According to rev-vdW-DF2, CH2C(O)CC(CH)O adsorbed on Mo(110) has a net Bader charge on the adsorbate of -2.65 e, a work function change on adsorption (one adsorbate per 1.12 nm²) of -0.27 eV and a highest harmonic wavenumber of the adsorbate of 3074 cm-1.

According to r²SCAN+rVV10, Zr(NEtMe)4 adsorbed on bare CoSi2(111), ending in a Si-Co-Si trilayer (non-dissociative adsorption, θ = 0.91 nm⁻²) has a net Bader charge on the adsorbate of -0.76 e and a work function change on adsorption of -2.10 eV.

According to rev-vdW-DF2, cyclo[C(CHCH3)CCHCHCH] adsorbed on Ni/Si-terminated NiSi(111) has a net Bader charge on the adsorbate of -1.85 e, a work function change on adsorption (one adsorbate per 1.16 nm²) of -0.56 eV and a highest harmonic wavenumber of the adsorbate of 3123 cm-1.

According to r²SCAN+rVV10, EtOH adsorbed on α-cristobalite SiO2(101) with 4.9 Si-CH3 per nm² (non-dissociative adsorption, θ = 0.61 nm⁻²) has a net Bader charge on the adsorbate of -0.01 e and a vacuum level shift on adsorption of 0.02 eV.

At the rev-vdW-DF2 level, chlorine adatom on oxygen-precovered ruthenium (0001) (11.8 × 10¹⁴ O atoms/cm²) (simulation cell of 1.02 nm² in the surface plane) shows a net Bader charge on the adsorbate of -0.32 e, a work function change on adsorption of -0.03 eV and a highest harmonic wavenumber of the adsorbate of 269 cm-1.

At the r²SCAN+rVV10 level, ReF6 adsorbed on bare Cu(111) (coverage 1.14 per nm², intact) shows a net Bader charge on the adsorbate of -1.02 e, a work function change on adsorption of 1.46 eV and a magnitude of the adsorbate's Hirshfeld spin moment of 2.18 μB.

According to rev-vdW-DF2, CCF₂ adsorbed on the Ir(111) surface has a net Bader charge on the adsorbate of -0.47 e, a work function change on adsorption (one adsorbate per 1.03 nm²) of 0.10 eV and a highest harmonic wavenumber of the adsorbate of 1304 cm-1.

At the rev-vdW-DF2 level, CH₃OH adsorbed on Rh(111) with a precoverage of 6.0 CO nm⁻² (simulation cell of 1.01 nm² in the surface plane) shows a net Bader charge on the adsorbate of 0.14 e, a work function change on adsorption of -0.68 eV and a highest harmonic wavenumber of the adsorbate of 3384 cm-1.